{"compound": "Si", "space_group": "Fd-3m", "system": "As on Si's site at the extrinsic stacking fault on (111), charge +1", "method": "HSE06 on r²SCAN geometries (VASP)", "remark": "not checked against measurements", "ΔE_seg (site adjacent to the fault plane, nearest position, negative = segregation favored) [eV]": 0.018, "ΔE_seg (most favorable site near the fault, negative = segregation favored) [eV]": -0.016}
{"compound": "substitutional S on the Si site at the (112)[1-10] symmetric tilt grain boundary of C11b MoSi2", "system": "with 2.44 solute atoms per square nanometre", "method": "r²SCAN + Landauer transport", "remark": "this method missed its lab check on pure metals' clean boundaries; the functionals differ widely on the added resistance; may not be converged; sensitive to the cell, as the crystal has few channels", "solute-induced increase in specific grain boundary resistance [fΩ m²]": -0.5, "area-specific resistance [fΩ m²]": 14.3, "average reflection probability R [%]": 65.0, "G/A (Landauer) [×10¹⁵ S/m²]": 0.04547}